DFT results

optB88-vdW//r2SCAN+rVV10 run on amorphous WO3 with 4.1 OH per nm² (a model of tungsten's native oxide), carrying the product of O-H* + Ru(dmbd)(CO)3 → O-Ru(CO)3(dmbd·H)*, reaction Ru(CO)3(dmbd·H)* + H2 → RuH(CO)3* + dmbd·H2, 1.46 nm² surface unit cell (remark: not checked against measurements; one patch of a glass that a learned potential made; the gaseous product is hardly bound there) finished: reaction energy (from the separated reactants to the adsorbed products) = 0.37 eV
r2SCAN+rVV10 run on hydroxylated wz-ZnO(0001) slab with a bridging OH surface density of 5.6 nm⁻², reaction O-H* + MoF6 → O-MoF5* + HF (with that O pulled off the surface in the product's settled form), 1.08 nm² surface unit cell (remark: not checked against measurements; the polar slab has an unscreened field) finished: reaction energy (from the separated reactants to the adsorbed products) = -2.62 eV, reaction energy (from the separated reactants to the separated products) = -2.01 eV, reaction energy (from the separated reactants to the separated products, with the surface annealed) = -2.25 eV, desorption energy of the gaseous product = 0.61 eV
HSE06-D3(BJ)//r2SCAN+rVV10 with a ωB97M-V cluster correction run on hydrogen-terminated silicon (110) surface with one H atom on each topmost Si, reaction Si-H* + RuO4 → Si-(RuO4·H)*, 1.25 nm² surface unit cell (remark: not checked against measurements) finished: reaction energy (from the separated reactants to the adsorbed products) = -4.20 eV
optB88-vdW//r2SCAN+rVV10 run on bare (001) face of TiSi₂ in the C54 structure (Strukturbericht notation), reaction Ru(EtCp)(dmpd) → C14H19Ru* + H* (by C-H scission; Ru(EtCp)(dmpd) = (2,4-dimethylpentadienyl)(ethylcyclopentadienyl)ruthenium), 1.57 nm² surface unit cell (remark: not checked against measurements; other bonds change too; the slab has a lower form) finished: reaction energy (from the separated reactants to the adsorbed products, with the surface annealed) = -3.49 eV